Computed values

Compound; System; Method; Remark; Unpaired electrons (charge +6); Unpaired electrons (charge +5); Unpaired electrons (charge +3); Unpaired electrons (charge +2); Unpaired electrons (charge +1); Unpaired electrons (charge 0)
zircon-type ZrSiO4; Mo interstitial (Mo_i); r2SCAN; "the spin is unsure; a lower state may be missing"; 0.0; 1; 3; 2; 1; 0.0